First-principles data

Calculations on a neutral carbon interstitial (C(i)) in cubic RhCu7 (Fm-3m, cubic) (Rh-rich limit, 32-atom supercell) with hybrid DFT (HSE06) (remark: doubtful: it includes the strain energy of another functional's geometry) yield a formation energy E_f of 1.87 eV. Calculations on a neutral Ru vacancy in RuIr3Co3 (P63/m) (28-atom cell, from the pure elements) with DFT-PBEsol yield a formation energy E_f of 1.98 eV. With r2SCAN+rVV10, we obtain for a neutral Ba vacancy (13-fold site) in Ba7Al10 (R-3m) (34-atom cell, Ba-rich) a formation energy E_f of 2.06 eV. With DFT (LDA), we obtain for a neutral tellurium-on-sulfur antisite (TeS) (site 2 of 5) in trigonal ZrMo3S5Te3 (P3m1, trigonal) (vs. pure elements, 36 atoms/cell) (remark: doubtful: it includes the strain energy of another functional's geometry) a formation energy E_f of 0.88 eV. Calculations on a neutral germanium vacancy (VGe) (next to 4 Ni, 4 Pd and 1 Si) in tetragonal PdNi2Ge2Si (P4mm, tetragonal) (vs. pure elements, 24 atoms/cell) with DFT (LDA) (remark: doubtful: it includes the strain energy of another functional's geometry) yield a formation energy E_f of 0.48 eV. With SevenNet-l3i5+D3(BJ) (machine-learned potential), we obtain for a neutral Se-on-S antisite in Ag2HgGeS2Se2 (C2) (32-atom cell, from the pure elements) a formation energy E_f of 0.26 eV. With DFT (r2SCAN), we obtain for a neutral platinum-on-aluminum antisite (PtAl) (next to 6 Al, 2 Cu and 6 Ni) in tetragonal PtNi4CuAl6 (P4mm, tetragonal) (vs. pure elements, 24 atoms/cell) a formation energy E_f of 0.37 eV. With DFT (r2SCAN), we obtain for a neutral nickel vacancy (VNi) in tetragonal Ti3Mo2Ni (P4/mmm, tetragonal) (vs. pure elements, 24 atoms/cell) a formation energy E_f of 2.28 eV.